Computed values

diamond cubic Si in Fd-3m, As on Si's site next to interstitial N, net spin 0 μB at charge +2 and 1 μB at charge +1 | HSE06 (remark: one charge is never the lowest (negative U); the pair isn't bound at some charges; such barriers missed their lab check, and real ones can be far lower) | classical h⁺ capture barrier (CCD curve crossing, q$_{initial}$ = +1): 0.01 eV | Marcus-theory energy barrier to hole capture, initial charge +1: 0.02 eV
Ge(100)-(2×1), with one OH and one H on each dimer, and every OH on the same side of the row, Si atom (in Cl3Si; bonded to 3 Cl, and to O of the surface) of the adsorbed product of the step O-H* + SiCl4 → O-SiCl3* + HCl, coverage 0.78 per nm² | HSE06 ΔSCF on r²SCAN+rVV10 geometries (remark: not checked against measurements; the product may have lower forms) | Si 2p3/2 CLS relative to Si coordinated to 4 Cl in an isolated SiCl$_{4}$ molecule: -2.05 eV